Calculated properties

Formula & Symmetry & Case & Theory & Remark & Result \\
\hline
tetragonal CaPb & P4/mmm & - & DFT (LDA) & doubtful & mean magnitude of the group velocity on the Fermi surface 9.049 10⁵ m/s \\
Cu3Au-type Pd3Sn & - & Mg_{Sn}, substituted fraction x = 1/8 & optB86b-vdW & - & maximum atom-resolved spin moment 0.000 μB \\
BaZn3Ga & I4mm & neutral Zn vacancy (4-fold site), 25-atom cell, from the pure elements & DFT-PBEsol & - & formation energy 0.60 eV \\
rhombohedral Mn3Nb2Pt & R-3m & Au_{Pt}, substituted fraction x = 1/4 & r2SCAN+SOC & doubtful: it includes the strain energy of another functional's geometry & substitution energy 1.38 eV \\
tetragonal Al3InIr4Rh4Zn4 & P-42m & - & DFT-PBEsol & doubtful & density of states N(E) averaged over approximately E_F ± 0.4 eV 0.329 states/eV per atom \\
tetragonal As2IrLaRh & P4/nmm & (100) slab, 4.3 Å thick layer & r2SCAN+D3(BJ)-ATM+SOC & - & density of states N(E) averaged over approximately E_F ± 0.2 eV 0.435 states/eV per atom \\
tetragonal Ta5W3 & P4/mmm & (110) slab, 6.8 Å thick layer & DFT-r2SCAN & - & workfunction 4.84 eV \\
orthorhombic AlGa2N4Sc & Amm2 & - & DFT-HSE06 & - & theoretical largest spacing between adjacent energy levels near the Fermi level 3.686 eV; theoretical electronic gap between occupied and empty levels 3.686 eV \\
Ca2Au3Sn2 & C2/m & neutral Sn vacancy (11-fold site), 42-atom cell & HSE12 & - & density of states N(E) averaged over approximately E_F ± 0.4 eV 0.278 states/eV per atom \\
triclinic Ga8SSe3Te4 & P1 & neutral V_{Se} (site 3 of 3), 32-atom supercell & rVV10 & - & average outward displacement of the defect's nearest neighbors 0.188 Å; maximum atomic displacement in the host lattice 0.545 Å \\
tetragonal Al4Ni3Ti & I4/mmm & (100) slab, 3.9 Å thick layer & HSEsol & - & net magnetic moment μ 0.26 μB per atom \\
monoclinic Be2Se3Zn & Cc & (010) slab, 5.6 Å thick layer & HSEsol & - & IP 6.49 eV \\